With r2SCAN, we obtain for a randomly mixed alloy of Th0.75Zr0.25Ge2 [Cmcm] a formation energy per atom of -0.60 eV per atom.
With r2SCAN, we obtain for spinel ZnGa2O4 a formation energy per atom of -2.01 eV per atom.